DFT results

* rhombohedral LaCeTeF<sub>4</sub> [R3m]: r²SCAN+U bulk modulus 92 GPa